DFT results

r2SCAN predicts that the Zn–vacancy complex (ZnGa–VAs) in CuAu-type In0.5Ga0.5As ((001) layers occupied alternately by In and Ga (in practice a mostly random solid solution), charge q = 0) (remark: such values missed their lab check, which had only other elements; one k-point can split like atoms by about 0.3 eV) has an initial-state In 3d binding-energy shift from the perfect crystal (mean over 2 atoms 3.0 Å from the defect's centre) of 0.35 eV, an initial-state Ga 2p binding-energy shift from the perfect crystal (one atom 3.9 Å from the defect's centre) of 0.52 eV, an initial-state Ga 2p binding-energy shift from the perfect crystal (mean over 2 atoms 4.2 Å from the defect's centre) of -0.07 eV, an initial-state In 3d binding-energy shift from the perfect crystal (mean over 2 atoms 5.0 Å from the defect's centre) of -0.03 eV and an initial-state Ga 2p binding-energy shift from the perfect crystal (one atom 5.0 Å from the defect's centre) of -0.14 eV.
r2SCAN gives the Mg–Sn complex (MgIn–SnIn) in zinc-blende indium phosphide (charge state 0) (remark: such values missed their lab check, which had only other elements; one k-point can split like atoms by about 0.3 eV) an initial-state In 3d binding-energy shift from the perfect crystal (mean over 2 atoms 5.5 Å from the defect's centre, the lower in value of 2 sorts there) of -0.12 eV, an initial-state In 3d binding-energy shift from the perfect crystal (one atom 5.5 Å from the defect's centre, the higher in value of 2 sorts there) of 0.14 eV, an initial-state In 3d binding-energy shift from the perfect crystal (one atom 6.2 Å from the defect's centre) of -0.12 eV and an initial-state In 3d binding-energy shift from the perfect crystal (one atom 6.3 Å from the defect's centre) of 0.14 eV.